First-principles data

We ran RS-DDH on Ag2PbBr4 (space group C2/m) (-0.75% biaxial strain in the (010) plane) and found that its calculated smallest valence-to-conduction band gap at the same k-point is 4.170 eV. When 2H-GeSi (+3.6% shear, axes [11-20] and [0001]) is calculated with GFN1-xTB (tight binding), the strain energy per atom is 2.766 meV per atom and the shear stress is 1.062 GPa. We ran r2SCAN on As<sub>4</sub>HgIn<sub>4</sub>Se (space group R3m) and found that its volume per atom is 28.7 Å3/atom. When Cu<sub>2</sub>MgSe<sub>4</sub>Si (space group I-42m) is calculated with HSE06, the calculated smallest valence-to-conduction band gap at the same k-point is 2.017 eV and the harmonic mean of the directional hole effective masses is 0.439 m_0. We ran HSE06 on O<sub>2</sub>PSeTi<sub>4</sub> (space group P-6m2) (in the unit cell of Ti<sub>4</sub>C<sub>2</sub>PSe) and found that its electronic density of states near the Fermi level (within about 0.2 eV) is 0.529 states/eV per atom. We ran r²SCAN+rVV10 on Hf<sub>2</sub>Ta<sub>3</sub>Ti<sub>6</sub>Zr (space group Cmmm) and found that its formation energy per atom is 0.09 eV/atom. We ran EAM (force field) on Al<sub>5</sub>CoNi<sub>4</sub> (space group P4/mmm) and found that its C44 is 66.57 GPa, its Poisson's ratio (Voigt–Reuss–Hill average) is 0.391, its longitudinal wave velocity of the polycrystalline aggregate is 5.130 km s⁻¹, its speed of sound (shear waves, polycrystal) is 2.173 km s⁻¹ and its Θ<sub>D</sub> (elastic) is 308.9 K. We ran r2SCAN on Au<sub>2</sub>MgSSe<sub>3</sub>Sn (space group Cm) and found that its ρ<sub>calc</sub> is 6.438 g cm⁻³, its average nearest-neighbour interatomic distance is 2.457 Å, its unit cell dimension a is 8.345 Å, its b-axis lattice constant is 8.361 Å, its lattice constant c is 7.257 Å and its angle between the a and c axes of the conventional cell is 124.8 degrees. When BaInCu2 (space group R3m) is calculated with HSE06, the formation energy per atom is -0.17 eV/atom. We ran HSE06 on CaMg<sub>5</sub>N<sub>4</sub> (space group C2) and found that its calculated energy band gap is 2.11 eV. When niobium(II) sulfide (NbS) (space group Pnma) (in the unit cell of VS) is calculated with HSE12, the calculated energy band gap is 0.00 eV. When PbGe5P6 (space group Cm) is calculated with rVV10, the calculated energy band gap is 0.00 eV.